Computed values

Task: estimate the r2SCAN+rVV10 shifted to the HSE06 gap result for Rb3AcPu2Te6 (space group C2/m).
Answer: calculated onset energy in excess of the band gap Eg 0.46 eV, threshold energy for direct absorption of 10 per micrometer 3.19 eV, direct optical absorption coefficient α at λ = 589 nm 0.033 per μm and ideal solar cell efficiency for a 0.5 μm thick absorber with direct absorption only 13.6 %

Q: What does r2SCAN meta-GGA give for ordered LaIn0.5Al2.5 (space group Amm2, #38)?
A: The ⟨V_Bader⟩(La) is 24.3 Å³, the ⟨V_Bader⟩(In) is 27.6 Å³ and the ⟨V_Bader⟩(Al) is 21.9 Å³.

Task: estimate the r2SCAN+rVV10 result for RhBa2P (space group R3m, #160).
Answer: n(Ba 5p) per atom summed over filled states 6.0, EF-referenced center of mass of the occupied Ba 5p partial DOS -13.94 eV, n(Rh 4d) per atom summed over filled states 8.7, EF-referenced center of mass of the occupied Rh 4d partial DOS -2.18 eV, n(P 3p) per atom summed over filled states 4.3 and EF-referenced center of mass of the occupied P 3p partial DOS -3.15 eV

Q: What does r2SCAN+rVV10 give for AuAgBaSb2 (space group I-4m2, #119)?
A: The Fermi-level density of states g(EF) in the presence of SOC is 0.24 per eV per atom.

Q: What does r2SCAN meta-GGA give for YGe (space group Cmcm, #63)?
A: The logarithmic volume derivative of the magnetic moment is 2.37 and the bulk modulus B is 81.8 GPa.

Q: What does r2SCAN meta-GGA give for PtNbTi2 (space group Ama2, #40)?
A: The g(EF) is 0.59 per eV per atom.

Task: estimate the r2SCAN meta-GGA result for PtIrMoTa (space group Pmmm, #47).
Answer: n(Pt 5d) per atom summed over filled states 8.7 and EF-referenced center of mass of the occupied Pt 5d partial DOS -4.43 eV

Q: What does r2SCAN meta-GGA give for RhNbTa2 (space group Ama2, #40)?
A: The real part of the dielectric function at 633 nm is -4.0 and the imaginary part of the relative permittivity at 633 nm is 38.